| formula | space group | system | functional | average isomer shift relative to CaSnO₃ or SnO₂ [mm/s] |
|---|---|---|---|---|
| tetragonal Sr₂Mg₄Sn₃Bi | #115 | 119Sn Mössbauer effect | DFT (r2SCAN) | 1.96 |
| trigonal ZrNb₃Sn₂C₂ | #156 | 119Sn Mössbauer effect | DFT (r2SCAN) | 1.99 |
| La3Ni2Sn7 | Cmmm | 119Sn Mössbauer spectrum | DFT (r2SCAN) | 2.07 |
| BaSn4Sb2 | R-3m | 119Sn Mössbauer spectrum | r2SCAN+rVV10 | 2.93 |
| tetragonal La₂Cu₄AuSn₃ | #115 | 119Sn Mössbauer effect | DFT (r2SCAN) | 1.75 |
| Sr3YSn12 | P4/mmm | 119Sn Mössbauer spectrum | DFT (r2SCAN) | 2.57 |
| orthorhombic CuInSn₂Se₅ | #36 | 119Sn Mössbauer effect | r2SCAN+rVV10 | 2.80 |
| orthorhombic Ca₃Zn₈Sn₃ | #71 | 119Sn Mössbauer effect | DFT (r2SCAN) | 2.16 |
| orthorhombic Sn₅PTe₄ | #44 | 119Sn Mössbauer effect | r2SCAN+rVV10 | 3.21 |
| orthorhombic Au₄InSn₅ | #71 | 119Sn Mössbauer effect | DFT (r2SCAN) | 2.40 |
| tetragonal MgIn₁₂Sn₃ | #123 | 119Sn Mössbauer effect | DFT (r2SCAN) | 2.85 |
| monoclinic Sr₄Pd₄Sn₃ | #15 | 119Sn Mössbauer effect | DFT (r2SCAN) | 1.78 |
| monoclinic Sr₂Ir₂InSn₃ | #8 | 119Sn Mössbauer effect | DFT (r2SCAN) | 1.81 |
| orthorhombic La₂Cd₃Sn₃ | #47 | 119Sn Mössbauer effect | DFT (r2SCAN) | 2.33 |
| tetragonal MgIn₅Sn₄ | #123 | 119Sn Mössbauer effect | DFT (r2SCAN) | 2.79 |
| monoclinic Cs₂Sn₃Sb₂S₁₀ | #14 | 119Sn Mössbauer effect | r2SCAN+rVV10 | 1.22 |
| orthorhombic LiCeSn₂ | #63 | 119Sn Mössbauer effect | DFT (r2SCAN) | 1.99 |
| tetragonal Sr₂Rh₄Sn₃Bi | #115 | 119Sn Mössbauer effect | DFT (r2SCAN) | 1.76 |
| SrPd2Sn4 | Pnma | 119Sn Mössbauer spectrum | DFT (r2SCAN) | 2.26 |
| monoclinic Zr₂V₄Sn₃C₃ | #15 | 119Sn Mössbauer effect | DFT (r2SCAN) | 1.99 |
| Sn2SeS3 | Cm | 119Sn Mössbauer spectrum | r2SCAN+rVV10 | 1.16 |
| hexagonal SrPd₆Sn₄ | #187 | 119Sn Mössbauer effect | DFT (r2SCAN) | 1.78 |
| monoclinic Sn₅GeSe₆ | #12 | 119Sn Mössbauer effect | r2SCAN+rVV10 | 3.67 |
| tetragonal SrNi₂Sn₂ | #129 | 119Sn Mössbauer effect | DFT (r2SCAN) | 1.79 |